Relaxed structures from a DFT study of interstitial O near the interface of amorphous ZrO2 on amorphous Al2O3

They can include metastable forms and reference structures, such as a clean host or a free molecule. Learned potentials proposed many of the starting structures, and made any amorphous part.

A periodic cell (Al52O159Zr40), relaxed in HSE06:
251
Lattice="11 0 0 0 11 0 0 0 23.5601" pbc="T T T"
O 0.746 4.511 0.136
Zr 0.026 6.524 0.245
Zr 1.189 9.492 0.263
Zr 4.669 2.223 0.404
O 2.388 0.149 0.509
O 9.63 3.053 0.54
O 3.904 5.391 0.53
O 6.923 7.199 0.521
Zr 8.143 1.745 0.785
O 8.776 10.83 0.933
Zr 7.922 8.889 1.048
O 9.775 8.01 1.101
Zr 4.474 10.016 1.083
O 1.322 7.699 1.444
O 4.344 7.766 1.474
O 0.918 1.927 1.621
O 7.441 4.988 1.565
O 6.301 9.884 1.826
Zr 5.441 5.777 1.935
O 4.342 1.027 1.982
O 5.043 3.615 2.013
O 10.206 5.625 2.058
Zr 0.036 3.754 2.174
O 0.599 10.018 2.208
O 7.002 1.503 2.527
Zr 2.08 0.61 2.733
O 3.207 9.817 2.69
Zr 10.661 8.315 2.921
O 1.661 4.314 3.084
O 8.487 9.063 3.106
Zr 8.402 5.346 3.316
Zr 3.005 7.886 3.312
O 3.961 6.098 3.399
O 6.745 6.688 3.422
Zr 5.239 2.318 3.548
O 9.562 3.602 3.622
Zr 7.363 10.736 3.654
O 1.185 7.229 3.938
O 9.122 0.798 4.061
O 3.327 1.572 4.104
O 7.005 3.908 4.174
O 9.457 6.965 4.226
O 1.015 0.754 4.454
O 6.008 9.441 4.483
Zr 2.788 4.828 4.604
O 4.513 3.815 4.724
Zr 8.371 2.497 4.947
Zr 7.603 7.91 4.945
O 10.822 9.091 4.869
O 6.54 1.355 5.051
O 3.449 8.319 5.204
O 8.304 9.963 5.544
Zr 10.376 10.932 5.475
O 1.834 3.336 5.67
O 7.608 5.943 5.75
Zr 0.088 7.176 5.764
Zr 2.382 1.36 5.968
Zr 5.927 4.702 5.989
O 1.718 5.869 6.049
Zr 4.827 9.4 6.181
O 4.195 0.375 6.289
O 9.987 1.947 6.255
O 10.268 5.359 6.416
O 4.247 5.841 6.471
O 7.705 3.416 6.667
O 6.562 8.318 6.673
O 9.239 8.021 6.82
O 1.31 10.855 6.768
O 4.911 3.216 7.205
Zr 0.775 4.151 7.202
O 1.087 8.04 7.353
Zr 5.745 1.38 7.519
O 9.932 10.515 7.542
Zr 8.519 5.109 7.577
Zr 2.925 6.87 7.588
Zr 7.859 9.72 7.57
O 7.773 0.822 7.74
O 1.559 2.322 7.93
O 9.009 7.179 7.937
O 5.832 10.316 7.948
O 6.472 5.221 7.992
O 3.78 8.686 7.974
Zr 9.584 1.597 8.261
O 10.042 3.71 8.387
Zr 0.728 9.823 8.401
O 1.638 5.441 8.49
O 3.982 0.966 8.877
Zr 5.107 4.205 9.031
O 6.147 2.4 9.271
O 0.007 0.697 9.527
O 4.122 6.046 9.456
O 8.397 9.334 9.536
Zr 4.311 10.014 9.545
O 8.63 5.534 9.607
Zr 2.253 1.734 9.762
O 3.231 3.603 9.767
O 2.182 10.378 9.765
O 0.05 8.667 10.005
O 8.991 2.187 10.124
Zr 9.428 7.442 10.06
O 5.771 8.507 10.202
O 2.284 7.373 10.332
Zr 2.197 5.318 10.462
O 0.825 3.788 10.671
Zr 9.619 4.06 10.665
O 5.803 10.968 10.695
O 5.603 4.046 11.082
Zr 4.475 7.274 11.108
Zr 5.592 1.9 11.157
O 10.584 6.094 11.177
Zr 7.265 9.659 11.204
O 3.648 9.116 11.443
Zr 10.192 0.855 11.472
O 3.685 1.579 11.455
Zr 1.55 8.928 11.553
O 1.286 1.454 11.734
O 8.417 7.893 11.67
O 8.211 0.368 11.939
O 8.253 4.463 12.171
O 3.248 5.893 12.21
O 6.163 6.564 12.219
O 10.193 2.731 12.278
Al 6.53 4.834 12.294
O 10.949 10.1 12.285
Al 0.892 3.194 12.377
Al 2.718 1.219 12.923
Al 10.777 6.285 12.935
O 6.453 2.112 12.963
O 1.14 7.463 13.039
Al 7.51 7.37 13.163
O 6.918 9.125 13.178
O 0.67 4.783 13.262
O 2.1 10.472 13.407
Al 8.104 1.344 13.53
O 2.212 2.896 13.552
O 9.092 6.336 13.727
O 4.228 0.65 13.842
O 9.818 0.743 13.845
Al 2.746 6.58 13.818
O 6.618 4.637 14.057
O 3.552 8.187 14.134
Al 0.309 10.665 14.07
Al 8.403 4.566 14.155
Al 5.609 1.526 14.433
Al 3.565 10.016 14.44
O 8.648 2.829 14.454
O 7.021 0.469 14.729
O 4.376 5.87 14.666
Al 1.51 4.072 14.865
O 6.761 7.332 14.917
Al 6.839 9.7 14.855
O 0.843 1.192 15.078
Al 10.216 2.119 15.089
Al 4.894 7.542 15.19
Al 5.395 4.623 15.312
O 1.942 5.821 15.274
O 5.164 9.499 15.443
O 10.805 9.644 15.429
O 10.82 3.824 15.524
O 5.216 2.828 15.568
O 8.22 9.174 15.83
O 8.419 5.209 15.979
O 3.028 10.771 15.968
Al 8.205 7.301 16.076
Al 2.16 1.318 16.238
O 2.37 3.17 16.183
O 9.972 7.083 16.405
O 9.615 1.211 16.483
Al 10.225 5.178 16.639
Al 9.315 10.414 16.56
Al 0.034 8.464 16.73
O 4.314 7.361 16.85
Al 2.218 6.244 17.014
O 5.831 4.883 17.063
Al 4.318 10.296 17.183
Al 5.483 2.411 17.337
O 5.258 0.738 17.418
O 1.606 7.919 17.374
Al 7.614 4.667 17.514
O 7.23 2.849 17.557
O 0.675 5.524 17.593
Al 8.502 1.657 17.738
O 7.355 7.134 17.658
O 7.997 10.983 17.789
O 2.412 1.525 17.948
O 10.329 9.708 17.861
Al 2.495 3.367 17.979
Al 5.616 7.612 17.984
O 9.543 4.352 18.112
O 3.148 5.169 18.076
O 5.526 9.338 18.186
O 2.96 10.061 18.424
O 4.355 3.15 18.562
Al 4.851 4.966 18.619
Al 2.097 8.659 18.912
Al 6.879 10.223 18.868
O 1.126 3.558 19.155
O 9.173 2.002 19.299
Al 0.103 5.068 19.276
O 7.598 5.122 19.255
O 5.288 6.57 19.333
Al 8.032 6.942 19.43
Al 2.629 0.505 19.459
Al 10.629 10.364 19.511
O 7.685 8.831 19.629
Al 8.781 3.795 19.745
O 9.761 6.809 19.685
O 0.814 0.617 19.778
O 0.643 8.965 19.885
O 6.668 0.398 20.24
O 3.005 7.911 20.204
O 1.087 6.206 20.307
Al 0.933 2.306 20.389
O 5.279 4.415 20.413
O 2.698 2.01 20.469
Al 3.919 3.22 20.61
Al 8.259 1.225 20.669
Al 10.984 7.545 20.683
O 9.411 10.741 20.699
O 10.197 4.185 20.752
O 3.704 10.648 20.779
O 7.72 2.973 20.897
Al 5.76 6.045 21.095
Al 2.676 6.313 21.073
O 7.271 6.97 21.13
Al 7.242 8.704 21.328
Al 3.962 8.902 21.347
Al 5.262 0.272 21.428
O 2.96 4.544 21.4
O 5.015 2.216 21.618
O 5.652 9.367 21.606
Al 6.366 3.423 21.811
O 4.389 6.939 21.89
O 0.453 2.426 22.111
O 8.408 1.121 22.428
O 0.099 8.06 22.394
O 6.441 5.041 22.49
Al 10.339 3.847 22.574
O 8.315 9.226 22.584
Al 9.389 10.666 22.57
O 2.055 6.409 22.81
O 9.403 5.492 22.948
O 0.105 10.945 23.004
O 3.194 8.896 23.057
O 5.129 0.315 23.222
Al 2.529 4.562 23.173
Al 1.297 1.524 23.45
O 6.589 2.704 23.49
O 2.804 2.79 23.459
Al 7.722 5.722 23.483
Al 3.579 7.099 23.531

A periodic cell (Al52O159Zr40, charge -1, net moment 1 μB), relaxed in HSE06:
251
Lattice="11 0 0 0 11 0 0 0 23.5601" pbc="T T T"
Al 7.731 5.662 0.002
O 0.699 4.481 0.133
Al 3.286 7.109 0.069
Zr 0.025 6.524 0.162
Zr 4.609 2.23 0.432
Zr 1.089 9.436 0.38
O 9.597 3.061 0.509
O 3.733 5.385 0.533
O 7.12 7.216 0.538
O 2.278 0.125 0.568
Zr 8.101 1.781 0.8
Zr 8.053 8.874 1.043
Zr 4.455 9.967 1.014
O 10.088 8.236 1.059
O 1.658 7.531 1.249
O 4.367 7.735 1.414
O 8.546 10.928 1.416
O 7.424 4.939 1.623
O 0.834 1.912 1.666
O 6.29 9.763 1.702
Zr 5.334 5.748 1.903
O 4.336 1.043 1.983
O 4.981 3.652 2.006
O 10.247 5.814 2.105
Zr 10.967 3.777 2.166
O 0.743 9.765 2.37
O 6.938 1.619 2.559
O 3.305 9.836 2.659
Zr 2.051 0.552 2.755
O 1.592 4.279 3.051
Zr 10.65 7.98 3.071
O 8.47 8.911 3.104
Zr 2.976 7.89 3.213
Zr 7.363 10.764 3.339
O 3.917 6.1 3.362
O 6.632 6.634 3.4
Zr 8.252 5.277 3.451
Zr 5.147 2.382 3.612
O 9.453 3.516 3.564
O 1.287 6.985 3.874
O 3.265 1.568 4.096
O 8.953 0.581 4.309
O 6.939 3.898 4.267
O 0.952 0.669 4.449
O 9.394 6.897 4.377
O 6.131 9.606 4.493
Zr 2.613 4.963 4.58
O 4.382 3.915 4.717
Zr 7.468 7.928 4.883
O 10.97 8.886 4.938
O 6.382 1.489 5.11
Zr 8.316 2.411 5.073
O 3.495 8.409 5.071
Zr 10.406 10.739 5.55
O 1.759 3.368 5.586
O 7.533 5.96 5.746
O 8.623 9.377 5.773
Zr 2.305 1.384 5.946
Zr 5.813 4.765 6.029
Zr 10.908 7.078 6.091
O 10.227 5.075 6.232
O 1.623 5.891 6.188
Zr 4.761 9.418 6.171
O 4.126 0.391 6.293
O 10.05 1.855 6.298
O 4.191 5.931 6.518
O 6.469 8.318 6.641
O 7.769 3.42 6.721
O 1.285 10.83 6.761
O 4.889 3.26 7.212
Zr 0.761 4.07 7.215
O 7.743 0.808 7.344
Zr 5.705 1.386 7.419
Zr 8.559 5.156 7.543
O 1.131 8.072 7.459
Zr 7.789 9.711 7.577
O 9.931 10.412 7.606
Zr 2.875 6.869 7.747
O 9.584 7.075 7.704
O 1.747 2.334 7.846
O 6.474 5.228 8.006
O 3.777 8.719 7.977
O 5.822 10.352 7.965
Zr 9.463 1.533 8.252
O 10.058 3.663 8.405
Zr 0.782 9.859 8.45
O 1.573 5.388 8.565
O 4.003 0.943 8.89
Zr 5.132 4.186 9.064
O 6.168 2.353 9.221
O 8.203 8.777 9.29
O 0.139 0.852 9.394
O 4.129 6.033 9.474
O 8.644 5.478 9.6
Zr 4.354 10.012 9.586
Zr 2.304 1.75 9.751
O 3.233 3.632 9.829
O 2.216 10.366 9.829
O 8.651 10.898 9.791
Zr 9.542 7.333 9.896
O 8.918 2.226 10.123
O 0.022 8.778 10.071
O 5.787 8.505 10.222
O 2.26 7.37 10.266
Zr 2.125 5.309 10.522
O 0.793 3.693 10.687
Zr 9.643 4.011 10.657
O 5.883 10.924 10.746
Zr 5.685 1.858 11.147
O 5.697 4.019 11.075
O 10.711 6.03 11.107
Zr 4.545 7.241 11.107
Zr 7.44 9.652 11.11
Zr 10.201 0.743 11.288
O 3.768 1.569 11.435
O 3.659 9.054 11.46
O 8.568 7.876 11.6
Zr 1.573 8.926 11.567
O 1.348 1.384 11.672
O 8.336 0.329 12.14
O 8.343 4.413 12.206
O 3.27 5.903 12.208
O 6.258 6.529 12.194
O 10.204 2.473 12.343
Al 6.614 4.797 12.303
Al 0.871 3.064 12.374
O 10.936 10.171 12.357
Al 2.76 1.182 12.869
Al 10.799 6.244 12.883
O 6.5 2.101 12.974
O 1.159 7.424 13
Al 7.619 7.379 13.09
O 7.01 9.114 13.106
O 0.643 4.704 13.213
O 2.136 10.434 13.375
O 2.232 2.855 13.517
Al 8.155 1.257 13.658
O 9.144 6.311 13.703
O 4.242 0.636 13.817
Al 2.787 6.579 13.808
O 6.675 4.605 14.068
O 3.575 8.17 14.137
Al 0.331 10.635 14.094
Al 8.464 4.528 14.181
Al 5.608 1.528 14.406
Al 3.596 9.999 14.418
O 9.61 0.429 14.472
O 8.714 2.777 14.499
O 4.431 5.861 14.656
O 6.952 0.447 14.776
Al 1.518 4.052 14.817
Al 6.882 9.664 14.8
O 6.812 7.36 14.893
O 0.861 1.194 15.008
Al 10.24 2.104 15.231
O 1.974 5.792 15.229
Al 4.938 7.538 15.179
Al 5.439 4.609 15.311
O 0.01 9.512 15.376
O 5.197 9.474 15.416
O 10.842 3.834 15.517
O 5.23 2.813 15.579
O 8.296 9.191 15.774
O 3.074 10.788 15.939
O 8.45 5.167 15.984
O 2.379 3.159 16.149
Al 8.223 7.366 16.088
Al 2.183 1.317 16.196
Al 9.436 10.537 16.302
O 9.97 7.061 16.431
Al 10.238 5.177 16.633
Al 0.052 8.433 16.724
O 9.866 1.343 16.764
O 4.33 7.343 16.836
Al 2.255 6.221 16.977
O 5.862 4.877 17.067
Al 4.344 10.3 17.169
Al 5.519 2.399 17.345
O 1.626 7.875 17.362
O 5.27 0.733 17.504
Al 7.645 4.654 17.518
O 0.722 5.473 17.542
O 7.261 2.846 17.561
O 8.011 0.02 17.715
O 7.351 7.157 17.659
O 10.336 9.756 17.727
Al 8.545 1.667 17.807
O 2.453 1.521 17.911
Al 2.513 3.359 17.947
O 3.184 5.144 18.046
Al 5.61 7.619 17.986
O 9.581 4.381 18.149
O 5.544 9.342 18.166
O 2.967 10.048 18.38
O 4.394 3.153 18.59
Al 4.887 4.971 18.623
Al 6.898 10.27 18.816
Al 2.115 8.643 18.877
O 1.153 3.521 19.141
Al 0.14 5.019 19.221
O 7.593 5.122 19.256
O 5.278 6.579 19.344
Al 2.657 0.486 19.422
O 9.108 2.076 19.389
Al 7.992 6.97 19.439
Al 10.647 10.385 19.352
O 0.836 0.609 19.733
O 9.71 6.859 19.677
O 7.648 8.869 19.654
Al 8.787 3.852 19.809
O 0.627 8.976 19.79
O 1.106 6.226 20.165
O 3.005 7.917 20.185
O 6.674 0.417 20.255
Al 0.972 2.275 20.384
O 2.728 1.977 20.452
O 5.313 4.435 20.454
O 9.425 10.783 20.549
Al 3.947 3.202 20.564
Al 10.994 7.547 20.596
Al 8.218 1.28 20.729
O 3.717 10.617 20.745
O 10.242 4.237 20.758
Al 2.671 6.295 21.008
O 7.803 3.051 21.087
O 7.226 6.987 21.14
Al 5.702 6.084 21.165
O 2.953 4.508 21.339
Al 5.239 0.278 21.424
Al 7.223 8.724 21.356
Al 3.938 8.872 21.382
O 5.035 2.22 21.588
O 5.634 9.366 21.689
Al 6.334 3.469 21.849
O 4.299 6.941 21.928
O 0.419 2.378 22.093
O 0.06 8.04 22.307
Al 9.498 10.61 22.292
O 8.423 0.986 22.489
Al 10.323 3.829 22.554
O 6.376 5.08 22.589
O 8.373 9.277 22.579
O 1.931 6.324 22.66
O 9.39 5.476 22.966
O 3.099 8.911 23.047
Al 2.467 4.523 23.111
O 0.016 10.919 23.079
O 5.048 0.346 23.207
O 2.737 2.752 23.44
Al 1.236 1.513 23.496
O 6.541 2.692 23.503

A periodic cell (Al52O159Zr40, charge -2), relaxed in HSE06:
251
Lattice="11 0 0 0 11 0 0 0 23.5601" pbc="T T T"
Al 7.734 5.674 0.011
O 0.708 4.49 0.132
Al 3.281 7.121 0.084
Zr 0.028 6.536 0.167
Zr 4.628 2.233 0.43
Zr 1.088 9.449 0.393
O 9.606 3.071 0.508
O 3.737 5.397 0.534
O 7.123 7.23 0.538
O 2.279 0.13 0.566
Zr 8.111 1.775 0.78
Zr 4.455 9.975 1.028
O 10.09 8.247 1.058
Zr 8.051 8.899 1.064
O 1.664 7.54 1.245
O 4.372 7.741 1.426
O 8.565 10.929 1.39
O 7.423 4.95 1.631
O 0.846 1.927 1.664
O 6.288 9.785 1.719
Zr 5.341 5.762 1.91
O 4.311 1.046 1.975
O 4.983 3.656 1.998
O 10.265 5.826 2.1
Zr 10.972 3.793 2.168
O 0.736 9.782 2.37
O 6.897 1.606 2.451
O 3.297 9.834 2.668
Zr 2.062 0.566 2.762
O 1.598 4.283 3.058
Zr 10.639 7.994 3.076
O 8.47 8.921 3.112
Zr 2.985 7.888 3.245
O 3.921 6.091 3.37
O 6.63 6.637 3.401
Zr 7.342 10.803 3.381
Zr 8.234 5.278 3.48
Zr 5.176 2.374 3.593
O 9.46 3.522 3.564
O 1.282 7.005 3.881
O 3.296 1.556 4.104
O 9.014 0.592 4.232
O 6.932 3.865 4.257
O 9.394 6.895 4.375
O 0.976 0.677 4.455
O 6.114 9.569 4.482
Zr 2.639 4.932 4.596
O 4.401 3.888 4.729
O 6.498 1.359 4.923
Zr 7.473 7.947 4.897
O 10.953 8.882 4.941
Zr 8.359 2.393 5.059
O 3.507 8.393 5.096
Zr 10.406 10.747 5.543
O 1.764 3.344 5.583
O 7.541 5.936 5.723
O 8.588 9.429 5.773
Zr 2.339 1.371 5.958
Zr 5.834 4.735 6.047
Zr 10.935 7.058 6.073
O 10.249 5.043 6.201
O 1.647 5.871 6.184
Zr 4.793 9.401 6.196
O 4.178 0.388 6.299
O 10.01 1.8 6.311
O 4.204 5.898 6.537
O 6.479 8.302 6.646
O 7.76 3.411 6.691
O 1.313 10.82 6.755
O 4.914 3.224 7.229
Zr 0.771 4.053 7.225
O 7.7 0.801 7.396
O 1.148 8.062 7.443
Zr 5.677 1.342 7.54
Zr 8.587 5.128 7.531
O 9.95 10.374 7.577
O 9.622 7.039 7.666
Zr 7.83 9.691 7.653
O 1.775 2.326 7.843
Zr 2.883 6.861 7.752
O 6.492 5.199 8.013
O 3.774 8.706 7.989
O 5.828 10.3 8.014
Zr 9.417 1.491 8.308
O 10.069 3.647 8.376
Zr 0.775 9.855 8.44
O 1.574 5.385 8.567
O 3.998 0.919 8.897
Zr 5.135 4.186 9.086
O 8.049 8.522 9.23
O 6.154 2.349 9.274
O 0.141 0.864 9.374
O 4.133 6.023 9.491
O 8.66 5.458 9.584
Zr 4.34 9.987 9.619
Zr 2.285 1.744 9.767
O 3.23 3.625 9.83
O 2.202 10.358 9.84
O 8.728 10.815 9.787
Zr 9.524 7.325 9.869
O 0.024 8.755 10.045
O 8.885 2.301 10.115
O 5.744 8.506 10.247
O 2.267 7.364 10.273
Zr 2.119 5.303 10.528
O 0.796 3.683 10.685
Zr 9.648 4.018 10.676
O 5.875 10.921 10.748
Zr 7.491 9.672 11.022
O 5.693 4.018 11.098
O 10.719 6.028 11.108
Zr 4.53 7.24 11.128
Zr 10.081 0.703 11.236
Zr 5.701 1.841 11.197
O 3.773 1.566 11.437
O 3.628 9.051 11.491
O 8.607 7.91 11.602
Zr 1.542 8.932 11.556
O 1.346 1.378 11.666
O 8.277 0.358 12.165
O 8.341 4.433 12.229
O 3.253 5.891 12.226
O 6.263 6.54 12.197
O 10.177 2.454 12.327
Al 6.612 4.809 12.317
O 10.906 10.175 12.346
Al 0.844 3.032 12.368
Al 2.748 1.184 12.859
Al 10.788 6.247 12.877
O 6.485 2.132 13.024
O 1.15 7.425 13.009
Al 7.627 7.418 13.064
O 7.016 9.134 13.087
O 0.61 4.69 13.215
O 2.118 10.442 13.377
O 2.216 2.855 13.513
Al 8.141 1.273 13.68
O 9.138 6.335 13.712
O 4.23 0.643 13.82
Al 2.763 6.591 13.809
O 6.669 4.622 14.084
Al 0.312 10.646 14.072
Al 8.46 4.545 14.18
O 3.561 8.175 14.15
Al 5.592 1.526 14.434
Al 3.58 10.004 14.413
O 9.593 0.435 14.489
O 8.71 2.793 14.515
O 4.42 5.869 14.67
O 6.941 0.453 14.8
Al 1.503 4.052 14.804
Al 6.879 9.662 14.779
O 6.8 7.384 14.894
O 0.848 1.202 15.005
Al 10.234 2.114 15.235
O 1.959 5.793 15.227
Al 4.932 7.547 15.18
Al 5.43 4.619 15.317
O 0.008 9.523 15.364
O 5.188 9.487 15.415
O 10.838 3.841 15.531
O 5.217 2.824 15.595
O 8.293 9.2 15.772
O 3.065 10.793 15.938
O 8.447 5.183 15.989
O 2.369 3.165 16.144
Al 8.222 7.373 16.076
Al 2.173 1.322 16.189
Al 9.435 10.547 16.288
O 9.971 7.071 16.431
Al 10.235 5.188 16.635
Al 0.052 8.445 16.712
O 9.87 1.353 16.771
O 4.331 7.357 16.841
Al 2.246 6.225 16.971
O 5.86 4.887 17.073
Al 4.349 10.3 17.154
Al 5.516 2.407 17.354
O 1.626 7.883 17.354
O 5.259 0.743 17.499
Al 7.642 4.667 17.52
O 0.716 5.485 17.549
O 7.259 2.855 17.572
O 8.01 0.031 17.717
O 7.356 7.162 17.658
O 10.338 9.767 17.718
Al 8.547 1.675 17.807
O 2.446 1.528 17.906
Al 2.506 3.364 17.941
O 3.18 5.151 18.038
Al 5.616 7.626 17.983
O 9.579 4.388 18.151
O 5.551 9.35 18.162
O 2.974 10.052 18.375
O 4.388 3.162 18.592
Al 4.88 4.981 18.623
Al 6.905 10.271 18.816
Al 2.119 8.648 18.871
O 1.15 3.529 19.142
Al 0.137 5.03 19.226
O 7.596 5.132 19.258
O 5.277 6.588 19.342
Al 10.649 10.389 19.344
Al 2.661 0.491 19.417
O 9.124 2.079 19.387
Al 7.999 6.977 19.436
O 0.839 0.612 19.731
O 9.718 6.859 19.675
O 7.658 8.873 19.652
Al 8.789 3.857 19.805
O 0.628 8.979 19.779
O 6.676 0.42 20.248
O 1.111 6.232 20.168
O 3.005 7.926 20.185
O 2.728 1.983 20.446
Al 0.973 2.279 20.382
O 5.311 4.445 20.452
O 9.429 10.78 20.542
Al 3.946 3.208 20.562
Al -0.001 7.554 20.596
Al 8.222 1.281 20.717
O 3.717 10.624 20.744
O 10.239 4.244 20.761
Al 2.676 6.304 21.013
O 7.793 3.05 21.062
O 7.229 6.995 21.133
Al 5.706 6.093 21.164
O 2.954 4.515 21.338
Al 5.242 0.282 21.421
Al 7.23 8.729 21.358
Al 3.94 8.877 21.386
O 5.036 2.224 21.577
O 5.639 9.372 21.675
Al 6.336 3.478 21.838
O 4.303 6.948 21.925
O 0.43 2.389 22.092
O 0.059 8.048 22.303
Al 9.502 10.609 22.29
O 8.432 0.991 22.468
Al 10.331 3.84 22.559
O 6.388 5.09 22.58
O 8.373 9.283 22.581
O 1.936 6.334 22.661
O 9.393 5.485 22.968
Al 2.476 4.532 23.113
O 3.109 8.918 23.051
O 0.022 10.926 23.068
O 5.056 0.346 23.206
O 2.754 2.76 23.435
Al 1.247 1.523 23.497
O 6.551 2.703 23.479
